{"compound": "regular As-As bond with added F near the interface of Al2O3 on As-terminated In0.5Ga0.5As(001)", "system": "1.2 Å into the In0.5Ga0.5As from interface 1, the upper As-terminated (001) face of In0.5Ga0.5As against Al2O3", "method": "HISS", "remark": "one site in one model; one charge is only metastable; the passivant doesn't stay bonded at the defect; includes a wider rearrangement of the stack; the same calculation in HSE06 missed its lab check", "Fermi level position above the In0.5Ga0.5As VBM where the stable charge state changes between +1 and 0 [eV]": -0.46}